Q: What does LAK on r2SCAN geometries give for an O atom (bonded to 3 In and 1 Zn; 2.46 Å from the defect) at an O vacancy holding two H (charge +2; as one H on metal and a hydroxyl; the missing O was bonded to 3 In and 1 Ga; nearest metals In at 2.2 Å, In at 2.2 Å, In at 2.3 Å, Ga at 2.4 Å and In at 3.1 Å) in amorphous In-Ga-Zn oxide (In:Ga:Zn = 4:1:1) (remark: such values missed their lab check; a learned potential made the glass)?
A: The electric quadrupole coupling constant C_Q of the O-17 nucleus is 3.27 MHz.

Task: estimate the r2SCAN result for an O atom (bonded to 3 Ga; 2.55 Å from the defect) at interstitial H (charge -1; as a hydroxyl; nearest metals In at 2.7 Å, In at 2.8 Å, In at 2.9 Å, Ga at 2.9 Å and Ga at 2.9 Å) in amorphous In-Ga-Zn oxide (In:Ga:Zn = 2:1:1) (remark: such values missed their lab check; a learned potential made the glass; metals trap two of the electrons, and in HSE06 such forms are almost never as stable as charge +1; includes a lasting rearrangement of the glass; the sign means little, as η is near 1).
Answer: electric quadrupole coupling constant C_Q of the O-17 nucleus 4.54 MHz and EFG asymmetry parameter η 0.96

Task: estimate the LAK on r2SCAN geometries result for an O atom (bonded to 3 In; 2.71 Å from the defect) at interstitial H (charge -1; as a hydroxyl; nearest metals In at 2.7 Å, In at 2.7 Å, In at 2.8 Å, In at 3.0 Å and In at 3.1 Å) in a-In2O3 (remark: such values missed their lab check; a learned potential made the glass; it may ionize in a larger cell; metals trap two of the electrons, and in HSE06 such forms are almost never as stable as charge +1).
Answer: electric quadrupole coupling constant C_Q of the O-17 nucleus 4.02 MHz

Q: What does LAK on r2SCAN geometries give for an O atom (bonded to 3 In at 2.04 to 2.13 Å) in a-InGaZnO4 (low density, 5.53 g/cc) (pristine, quenched model 7) (remark: such values missed their lab check; a learned potential made the glass)?
A: The electric quadrupole coupling constant C_Q of the O-17 nucleus is 4.45 MHz.

Q: What does HSE06 on r2SCAN geometries give for an O atom (bonded to 1 In, 2 Ga and 1 Zn; 3.02 Å from the defect) at interstitial H (charge -1; as a hydroxyl; nearest metals Zn at 2.4 Å, Ga at 2.5 Å, Zn at 2.6 Å, Ga at 2.7 Å and Zn at 2.7 Å) in In-Ga-Zn oxide (amorphous, 1:2:1 metal atomic ratio) (remark: such values missed their lab check; a learned potential made the glass; it may ionize in a larger cell; metals trap two of the electrons, and in HSE06 such forms are almost never as stable as charge +1)?
A: The electric quadrupole coupling constant C_Q of the O-17 nucleus is -0.50 MHz.

Q: What does r2SCAN with semicore states give for an O atom (bonded to 3 Ga at 1.83 to 1.93 Å) in a-Ga2O3 (pristine, quenched model 1) (remark: such values missed their lab check; a learned potential made the glass)?
A: The electric quadrupole coupling constant C_Q of the O-17 nucleus is 5.74 MHz.

Task: estimate the HSE06 on r2SCAN geometries result for an O atom (bonded to 1 In, 1 Ga and 1 Zn; 3.62 Å from the defect) at an O vacancy holding one H (charge -1; as H on metal; the missing O was bonded to 2 Ga and 1 Zn; nearest metals In at 1.8 Å, Zn at 2.1 Å, Ga at 2.7 Å, In at 3.0 Å and Ga at 3.1 Å) in In-Ga-Zn oxide (amorphous, 1:1:2 metal atomic ratio) (remark: such values missed their lab check; a learned potential made the glass; it may ionize in a larger cell; metals trap two of the electrons, and in HSE06 such forms are almost never as stable as charge +1).
Answer: electric quadrupole coupling constant C_Q of the O-17 nucleus 4.79 MHz

Task: estimate the r2SCAN with semicore states result for an O atom (bonded to 1 Ga and 3 Zn at 1.90 to 2.08 Å) in amorphous In-Ga-Zn oxide (In:Ga:Zn = 1:1:4) (defect-free, quenched sample 4) (remark: such values missed their lab check; a learned potential made the glass).
Answer: electric quadrupole coupling constant C_Q of the O-17 nucleus -3.61 MHz

Q: What does r2SCAN give for an O atom (bonded to 1 In, 1 Ga and 2 Zn; 1.85 Å from the defect) at interstitial H (charge -1; as a hydroxyl; nearest metals Zn at 2.4 Å, Zn at 2.4 Å, Zn at 2.6 Å, Zn at 2.7 Å and In at 2.7 Å) in In-Ga-Zn oxide (amorphous, 1:3:6 metal atomic ratio) (remark: such values missed their lab check; a learned potential made the glass; it may ionize in a larger cell; metals trap two of the electrons, and in HSE06 such forms are almost never as stable as charge +1)?
A: The electric quadrupole coupling constant C_Q of the O-17 nucleus is -2.61 MHz and the EFG asymmetry parameter η is 0.51.

Task: estimate the r2SCAN result for an O atom (neighbours Ga at 1.79 Å (which has 4 O), Zn at 1.87 Å (5 O), In at 2.12 Å (4 O); 3.97 Å from the defect) at an O vacancy holding one H (charge -1; as H on metal; the missing O was bonded to 1 In and 3 Ga; nearest metals Ga at 1.8 Å, Ga at 2.2 Å, In at 2.2 Å, Ga at 2.4 Å and Ga at 3.0 Å) in amorphous In-Ga-Zn oxide (In:Ga:Zn = 1:3:2) (remark: such values missed their lab check; a learned potential made the glass; metals trap two of the electrons, and in HSE06 such forms are almost never as stable as charge +1; includes a lasting rearrangement of the glass).
Answer: electric quadrupole coupling constant C_Q of the O-17 nucleus 4.25 MHz and EFG asymmetry parameter η 0.28

Q: What does r2SCAN with semicore states give for an O atom (bonded to 2 In and 1 Ga at 1.86 to 2.29 Å) in In-Ga-Zn oxide (amorphous, 2:3:1 metal atomic ratio) (pristine, quenched model 1) (remark: such values missed their lab check; a learned potential made the glass)?
A: The electric quadrupole coupling constant C_Q of the O-17 nucleus is 4.93 MHz.

Task: estimate the r2SCAN result for an O atom (bonded to 2 In and 2 Ga; to 3 In and 1 Ga without the defect; 3.49 Å from the defect) at interstitial H (charge +1; as a hydroxyl; nearest metals Ga at 2.4 Å, In at 2.4 Å, Ga at 2.6 Å, Ga at 2.6 Å and In at 2.8 Å) in amorphous InGaO_x (In/Ga = 2/1) (remark: such values missed their lab check; a learned potential made the glass; includes a lasting rearrangement of the glass).
Answer: electric quadrupole coupling constant C_Q of the O-17 nucleus -1.79 MHz and EFG asymmetry parameter η 0.24